Formula	Symmetry	Method	Average As-site bond length (6 nearest neighbors) [Å]
As2Ge2STe4	Cm, No. 8	PBE	2.972
AsAuO7P2	C2, No. 5	PBEsol	2.197
As6SnTi5	C2/m, No. 12	PBE	2.661
AsSbSTe2	Cm	PBEsol	2.833
As5Nb3Ta2	C2/m, No. 12	r2SCAN	2.716